DFT results

We ran PET-OMAD-S (machine-learned potential) on orthorhombic LiSrP (lithium strontium phosphide) (space group Cmcm) and found that its Hill-averaged shear modulus GH is 35.28 GPa, its VRH Young's modulus is 83.78 GPa, its highest Γ-point phonon frequency of the simulation cell is 415.5 cm^-1, its Poisson's ratio (Hill) is 0.188, its polycrystalline longitudinal sound velocity is 5.330 km/s and its polycrystalline transverse sound velocity is 3.305 km/s.
When Ge3Te (space group P4/mmm) is calculated with r2SCAN, the crystallographic density Dx is 6.292 g/cm3, the average nearest-neighbor distance ⟨dNN⟩ is 2.826 Å, the a-axis length is 3.997 Å, the c-axis lattice parameter is 5.708 Å and the ⟨d⟩ from the Ge site to its 6 NNs is 2.835 Å.
When tetragonal BaRu2C2 (barium ruthenium carbide) (space group I4/mmm) (in the unit cell of BaFe2C2) is calculated with r2SCAN, the theoretical band gap is 0.0 eV.
When orthorhombic SnGeO4 (space group Cmmm) is calculated with SevenNet-0 (machine-learned potential), the formation enthalpy is -1.6 eV/atom.